LiGa2AsSe2 in I-4m2 / r²SCAN / r2SCAN-calculated ε_inf 6.89
B2 TiZn in Pm-3m / r²SCAN / formation energy -0.23 eV atom⁻¹
Mg4BeSi10O25 in P2/c / r²SCAN / r2SCAN-calculated ε_inf 2.46
SrLa2Al2O7 in I4mm / HSE06 / average volume per atom 11.8 Å3/atom
AgCd2InSe4 in I-42m, temperature: 300 / Boltzmann equation in PET-MAD, on a structure that the potential relaxed and DFT didn't / Tr(κL)/3 at 300 K (BTE, ML interatomic potential) 1.19 W/m·K / lattice thermal conductivity along the most conductive direction at 300 K from the Boltzmann transport equation with a machine-learned potential 1.19 W/m·K / LTC in the most thermally resistive direction at 300 K from the phonon Boltzmann equation with MLIP force constants 1.18 W/m·K / ratio of κL along the most conductive direction to that along the least conductive at 300 K (Boltzmann transport, ML interatomic potential) 1.00 / isotropic average of κl at 300 K in the absence of isotopic disorder (MLFF-based Boltzmann transport calculation) 1.19 W/m·K / average phonon broadening relative to mode frequency at 300 K from the BTE with a machine-learning force field 4.44 %
PbCdF6 in R-3, (01-12)-oriented surface / r²SCAN / surface energy per unit area 0.35 J/m^2
Y3NiRh2 in Cmcm, (113) surface, no spin / r²SCAN / workfunction 3.51 eV
Ca3YCoHf5Ti5SnO28 in P1 / r2SCAN+rVV10 / average volume per atom 11.5 Å3/atom
Cd2SbAs in P2_1/c, (101)-oriented surface / r2SCAN+rVV10 (remark: perhaps lowered by a distortion) / surface energy per unit area 0.57 J/m^2
Ag2ZnSiS4 in Pc / first-order quasi-harmonic phonons in HSE06 (with r2SCAN's k-mesh correction) / HSE06 equilibrium volume at 300 K with phonon contributions 21.43 Å3/atom / fraction of the positive contribution to thermal expansion canceled by modes with negative Grüneisen parameters at 300 K (HSE06) 4 %
BeAl2SiN4 in I-42m, temperature: 300, grain: 20, mass of: Be, mass: 24.3 / Boltzmann equation in r2SCAN, with Be's mass set to 24.3 / direction-averaged κL (20 nm grains, 300 K, r²SCAN phonon BTE, one element's mass changed) 16.78 W/m·K
Ga11SiO18 in Cm / r2SCAN, from the optical spectrum / Drude plasma frequency 2.61 eV
GaRh3O6 in Pc, temperature: 300 / derived from AMSET without the carriers' screening of phonons (r2SCAN's bands fitted to HSE06's, with spin-orbit coupling), and from the phonons' Boltzmann equation (r2SCAN) / peak n-type ZT at 900 K with the lattice thermal conductivity scaled from 300 K 0.16
KLa2Mn2O7 in I4/mmm, (001) surface / r²SCAN / surface energy per unit area 0.57 J/m^2
TaMo3 in Imma, spin-orbit: if heavy / the Boltzmann equation for a metal (on r2SCAN's electron-phonon coupling, with PBEsol's spin-orbit correction) / phonon-limited electrical resistivity at 300 K 5.62 μΩ-cm / r2SCAN electron-phonon resistivity at 300 K in the lowest-resistivity direction, including any SOC correction 4.53 μΩ-cm / ratio of worst-direction to best-direction resistivity in r2SCAN, after any SOC correction 1.91 / electron mean free path λ at 300 K (r2SCAN, with any SOC correction) 20.4 nm / τ_Drude (300 K, r2SCAN, SOC-corrected where applicable) 22.1 fs / r2SCAN resistivity of a square wire of width 8 nm at 300 K, including any spin-orbit correction 14.5 μΩ-cm
Ti5Ga2C3 in R-3m, (01-12) surface / r²SCAN / workfunction 3.89 eV
Pd3GeO8 in R-3m / r²SCAN / average volume per atom 12.5 Å3/atom
KNaTa2Si4O14 in Pc, (100)-oriented surface / r²SCAN / surface energy per unit area 0.56 J/m^2
Cs4VSe4 in I41/acd / r²SCAN / average volume per atom 38.0 Å3/atom
NiO2 in P2/m / r²SCAN / mass density 5.58 g/cm^3 / cohesion energy 4.28 eV atom⁻¹
Cs2RuOs(CN)6 in Fm-3m / r2SCAN+rVV10 / computed band gap 3.03 eV
Mg2ZnF6 in P4_2/mnm / r²SCAN / mass density 3.80 g/cm^3 / E_hull (compound itself excluded from the hull) 1 meV/atom / cohesion energy 4.55 eV atom⁻¹
Ba4O3 in R-3m / r2SCAN+rVV10 / magnetic moment per atom 0.00 Bohr magnetons per atom
W2Mo5Tc4RuAl2 in P4/mmm / GGA-PBEsol / average volume per atom 14.7 Å3/atom
FeHfTe in F-43m / r2SCAN+rVV10 / mass density 11.14 g/cm^3 / E_hull (compound itself excluded from the hull) 249 meV/atom / cohesion energy 5.08 eV atom⁻¹
Fe2GeS4 in P-42m, gap: HSE06, wavelength: 193, period: 100, width: 30, height: 150 / an index that was given by hand (remark: with an index that was given by hand) / ER of the wire-grid polarizer (WGP) at 193 nm 56.4 dB / wire-grid polarizer transmittance at 193 nm 28 % / film n at 193 nm 2.21 / extinction coefficient k of the film at 193 nm 1.19
BaCaSn6 in P4/mmm, (110)-oriented surface / LDA / workfunction 3.80 eV
Pd4Ag3Zn in R-3m / GGA-PBEsol / average volume per atom 15.1 Å3/atom
Sc2GeS5 in Imm2 / r²SCAN / formation energy -1.49 eV atom⁻¹
zircon-type ThGeO4, temperature: 300 / Boltzmann equation in r2SCAN / average lattice thermal conductivity at 300 K (r2SCAN) 11.2 W/m·K / lowest directional κL at 300 K (r2SCAN, phonon BTE) 10.67 W/m·K / ratio of maximum to minimum directional lattice thermal conductivity at 300 K from the Boltzmann transport equation with the r2SCAN functional 1.14 / r2SCAN BTE mode-averaged phonon linewidth normalized by frequency at 300 K 1.29 % / Wigner coherence term as a fraction of the total lattice thermal conductivity at 300 K (r2SCAN, Boltzmann transport) 2.56 %
Al4Si3O12 in C2/m / r²SCAN / B0 235 GPa
OsPt2 in P-3m1 / r2SCAN, intrinsic part, bands filled at 300 K / SHC for spin along the spin-current direction (r2SCAN) 226 ħ/e S/cm / r2SCAN SHC 585 ħ/e S/cm